Computed values

ZrFe₅B₂ in Immm, FM ordering | DFT-LDA | density of electronic states g(E) within roughly 0.2 eV on either side of the Fermi level 0.817 states/eV per atom | spin polarization near EF -22.80 % | largest atomic spin magnetic moment 1.663 μB